[the study of adsorption in HSE06 (starting from r2SCAN's structures)] CHf₃N₂ (Immm), (010) facet: E_ads(H) from HSE06 = -0.31 eV, E_ads(N) from HSE06 = 0.03 eV, HSE06 adsorption energy of H relative to that of N = -0.34 eV
[the study of adsorption in HSE06 (starting from r2SCAN's structures)] Zr9S2 (I41/amd), (001) surface (remark: on one of two sides that nearly tie): E_ads(H) from HSE06 = -1.29 eV
[the study of adsorption in HSE06 (starting from r2SCAN's structures)] PRh₃Y (I4mm), (112) facet: E_ads(H) from HSE06 = -0.869 eV
[the study of adsorption in HSE06 (starting from r2SCAN's structures)] naquite (iron monosilicide), (100) facet (remark: on one of two sides that nearly tie): E_ads(H) from HSE06 = -0.44 eV
[the study of adsorption in HSE06 (starting from r2SCAN's structures)] Hf4C2O (C2/m), (100) surface: E_ads(H) from HSE06 = -1.50 eV
[the study of adsorption in HSE06 (starting from r2SCAN's structures)] CdInSbTe (R3m), (112̄0) facet: E_ads(H) from HSE06 = 0.73 eV
[the study of adsorption in HSE06 (starting from r2SCAN's structures)] Ba₂NiO₆U (Fm3̄m), (110) facet: E_ads(H) from HSE06 = -0.87 eV
[the study of adsorption in HSE06 (starting from r2SCAN's structures)] delafossite AgO₂Sc, (011̄2) facet: E_ads(H) from HSE06 = 0.37 eV
[the study of adsorption in HSE06 (starting from r2SCAN's structures)] NbGaGe (Fdd2), (111) surface: E_ads(H) from HSE06 = -0.45 eV, E_ads(N) from HSE06 = -0.97 eV, HSE06 adsorption energy of H relative to that of N = 0.52 eV
[the study of adsorption in HSE06 (starting from r2SCAN's structures)] CNTi₆ (P3̄1c), (21̄1̄2) facet (remark: on one of two sides that nearly tie): E_ads(H) from HSE06 = -1.54 eV
[the study of adsorption in HSE06 (starting from r2SCAN's structures)] Ruddlesden–Popper Ba₃O₇Sn₂, (001) facet (remark: at this coverage): E_ads(H) from HSE06 = 0.78 eV
[the study of adsorption in HSE06 (starting from r2SCAN's structures)] GaN₂Zr₄ (Cmcm), (130) facet: E_ads(H) from HSE06 = -1.54 eV, E_ads(N) from HSE06 = -2.43 eV, HSE06 adsorption energy of H relative to that of N = 0.89 eV
[the study of adsorption in HSE06 (starting from r2SCAN+rVV10's structures)] AgCdInSe₃ (C222₁), (110) facet, slab: large (remark: at this coverage): E_ads(H) from HSE06 = 1.59 eV
[the study of adsorption in HSE06 (starting from r2SCAN's structures)] manganese orthovanadate (Cmce), (110) facet: E_ads(H) from HSE06 = -0.38 eV
[the study of adsorption in HSE06 (starting from r2SCAN's structures)] Cr₅CsS₈ (C2/m), (201̄) facet: E_ads(H) from HSE06 = 0.52 eV
[the study of adsorption in HSE06 (starting from r2SCAN's structures)] Ca₃CdO₄ (Cmmm), (201) facet: E_ads(H) from HSE06 = 0.63 eV
[the study of adsorption in HSE06 (starting from r2SCAN's structures)] Ti3P-type SiTa₃, (110) facet: E_ads(H) from HSE06 = -1.07 eV, E_ads(N) from HSE06 = -1.77 eV, HSE06 adsorption energy of H relative to that of N = 0.70 eV
[the study of adsorption in HSE06 (starting from r2SCAN's structures)] GeHfTi₂ (Cmcm), (010) facet: E_ads(H) from HSE06 = -0.579 eV
[the study of adsorption in HSE06 (starting from r2SCAN's structures)] Bi2O2S (Pnnm), (010) surface (remark: at this coverage): E_ads(H) from HSE06 = 0.83 eV
[the study of adsorption in HSE06 (starting from r2SCAN+rVV10's structures)] BeHg₃S₄ (I4̄2m), (001) facet: E_ads(H) from HSE06 = 0.72 eV
[the study of adsorption in HSE06 (starting from r2SCAN's structures)] HfZrO (P21/c), (011) surface: E_ads(H) from HSE06 = -0.85 eV
[the study of adsorption in HSE06 (starting from r2SCAN's structures)] HfReSi (P6̄2m), (101̄0) facet: E_ads(H) from HSE06 = -1.277 eV
[the study of adsorption in HSE06 (starting from r2SCAN's structures)] YHfAs2 (R-3m), (10-14) surface: E_ads(H) from HSE06 = 0.07 eV, E_ads(S) from HSE06 = -0.52 eV, HSE06 adsorption energy of H relative to that of S = 0.59 eV
[the study of adsorption in HSE06 (starting from r2SCAN's structures)] Zr6Sn2O (P4/mnc), (101) surface: E_ads(H) from HSE06 = -1.35 eV